Computed values

crystal	space group	method	result
NaCa2Br5	Cmcm	r²SCAN+rVV10	c-axis hole effective mass 0.48 m₀; hole mass along the b-axis 21 m₀; hole effective mass along the a axis 27 m₀
LaMgMnSnO₆	Pc, No. 7	r²SCAN+U	hole effective mass mh* at 4° from the (001) normal 2.1 m₀; hole mass along the b-axis 5.9 m₀; hole effective mass at 4° from the a axis 17 m₀
MgPd₂F₈	C2/m, No. 12	r2SCAN	hole mass along the b-axis 3.8 m₀; hole effective mass along the a axis 4.2 m₀; out-of-plane hole effective mass (⊥ ab) 12 m₀
NaCdSe	P1̄, No. 2	r²SCAN+rVV10	effective mass of holes in a direction inclined at 13° to [11̄1̄] 0.22 m₀; effective mass of holes in a direction inclined at 13° to [11̄1] 3.2 m₀; effective mass of holes in a direction inclined at 20° to [111̄] 3.9 m₀
In₃AlF₆	Fmmm, No. 69	r2SCAN	hole effective mass along the a axis 0.33 m₀; hole mass along the b-axis 0.95 m₀; c-axis hole effective mass 12 m₀
C₁₅H₁₄O₂	P1̄, No. 2	r²SCAN+rVV10	hole mass mh at 2° off the b-axis 2.7 m₀; valence-band hole effective mass at an angle of 4° to c 22 m₀
K₂LiScP₂	Ibam, No. 72	r²SCAN+rVV10	hole effective mass along the a axis 0.58 m₀; c-axis hole effective mass 0.59 m₀; hole mass along the b-axis 16 m₀
AgBi₆O₄(AsO₄)₄	P1̄, No. 2	r2SCAN	hole effective mass at 11° from the a axis 9.2 m₀; effective mass of holes in a direction inclined at 20° to [110] 13 m₀; hole effective mass mh* at 4° from the (001) normal 33 m₀
C₁₂H₁₄N₂O₂S₂	P1̄, No. 2	r²SCAN+rVV10	hole mass mh at 16° off the b-axis 3.8 m₀; effective mass of holes at 16° to the bc-plane normal 6.9 m₀; hole effective mass mh* at 3° from the (001) normal 47 m₀
SrMgCu2H6	C2/c	r2SCAN	valence-band hole effective mass at an angle of 4° to c 0.62 m₀; effective mass of holes at 4° to the bc-plane normal 0.81 m₀; hole mass along the b-axis 1.0 m₀
V(NH₃)₃F₃	P2₁/c, No. 14	r²SCAN+U+rVV10	hole effective mass at 2° from the a axis 4.2 m₀; hole effective mass mh* at 2° from the (001) normal 13 m₀
Cs2WBrF6	C2/m	r²SCAN+U	c-axis hole effective mass 5.1 m₀; hole mass along the b-axis 11 m₀